First-principles data

Task: estimate the HSE result for B19 PtMo (+1.5% biaxial strain in the (001) plane).
Answer: theoretical band gap 0.00 eV

Q: What does rVV10 give for triclinic C13H17Br2N5O2Pt (P-1)?
A: The calculated density is 2.374 g/cm^3, the average nearest-neighbor distance is 1.210 Å, the unit-cell parameter a is 6.870 Å, the cell parameter along the b axis is 11.69 Å, the c-axis lattice parameter is 12.15 Å and the d_avg (Br site to first-shell neighbours) is 2.499 Å.

Task: estimate the SevenNet-0 (machine-learned potential) result for cubic LaLuO3 (lanthanum lutetium oxide) (Pm-3m).
Answer: volume 15.1 Å³/atom

Q: What does BLYP give for ZnPo (P63mc) (+2% biaxial strain in the (0001) plane)?
A: The strain energy per atom is 5.059 meV/atom and the mean in-plane stress σ∥ (positive = tensile) is 1.217 GPa.